First-principles data

Q: What does r2SCAN with HSE06 band edges give for Ti_Nb in ilmenite-type lithium metaniobate?
A: The emission width at 300 K (electron capture at charge 0) is 0.75 eV.

Q: What does r2SCAN+rVV10 with HSE06 band edges give for Al on Si's site in SiS2 (P21/c) (remark: further charges may be stable)?
A: The emission width at 300 K (electron capture at charge 0) is 0.39 eV.

Task: estimate the DFT-HSE06 result for Ta_Al in wurtzite aluminium nitride.
Answer: emission width at 300 K (hole capture at charge +1) 0.64 eV

Task: estimate the r2SCAN with HSE06 band edges result for N_O in monoclinic Ag₂SO₃ (silver(I) sulfite) (P2₁/c) (site 4e at 0.16 0.62 0.13).
Answer: emission width at 300 K (electron capture at charge 0) 0.37 eV

Q: What does r2SCAN+rVV10 with HSE06 band edges give for interstitial H in V2O3(SeO3)2 (P21/c) (remark: further charges may be stable)?
A: The emission width at 300 K (hole capture at charge 0) is 0.57 eV.

Q: What does r2SCAN+rVV10 with HSE06 band edges give for V_Rb in tetragonal NaRbS (P4/nmm) (remark: further charges may be stable)?
A: The emission width at 300 K (electron capture at charge 0) is 0.41 eV.

Task: estimate the r2SCAN with HSE06 band edges result for C_N in zinc-blende gallium mononitride (F-43m) (remark: further charges may be stable).
Answer: emission width at 300 K (electron capture at charge 0) 0.38 eV

Q: What does r2SCAN with HSE06 band edges give for Al_Hf in cubic HfCa₆O₈ (Fm-3m)?
A: The emission width at 300 K (electron capture at charge 0) is 0.72 eV.